Calculated properties

Crystal & Symmetry & Functional & Alloy formation enthalpy from the Cm parent compounds Mg₂SnGeO₆ and Mg₂SiGeO₆ [meV atom⁻¹] \\
\hline
triclinic Mg₄SnSiGe₂O₁₂ & P1, No. 1 & GGA-PBEsol & -19.20 \\